{"compound": "AuAl2", "space_group": "Fm-3m", "system": "Si solute, chemical-potential range limited by precipitation of the pure elements or by vacancies forming spontaneously, without other compounds as competing phases", "method": "PBEsol on r²SCAN geometries", "remark": "the same calculation in r2SCAN missed its lab check", "Q (V_Al mechanism, equilibrium, Au-rich, from the most stable site) [eV]": 2.21, "equilibrium activation energy for diffusion by the Al vacancy mechanism, relative to its most stable site (Al-rich limit) [eV]": 3.57}